Simulation summary

Within MACE-MPA-0 (machine-learned potential), Sr2ZrSnS6 in P-3m1 is found to have a formation energy of -1.28 eV atom⁻¹.
Within DFT-PBE, Gd$_{3}$LaO$_{6}$ in Pm is found to have an atomic volume of 15.0 Å³/atom.
TiIn in P4/mmm was studied in DFT (r2SCAN), where its elastic Debye temperature θ$_{D}$ equals 366.5 K.
Within EAM (force field), Co$_{8}$AlW$_{2}$Ti in P3m1 is found to have an elastic stiffness coefficient c$_{44}$ of 46.20 GPa.